Calculated properties

Formula; Symmetry; Method; Remark; Formation enthalpy [eV atom⁻¹]
Y2AlSn2; Immm, no. 71; MS0; doubtful: it includes the strain energy of another functional's geometry; -0.69